Simulation summary

Within HSE06+D3(BJ)//r2SCAN+rVV10, an adsorbed palladium cluster of 4 atoms on single-layer MoSe2 (before reaction with the surface) (remark: the same calculation in r2SCAN+rVV10 missed its lab check) is found to have a relative energy of the upright or heaped isomer with respect to the flat-lying isomer of 0.17 eV.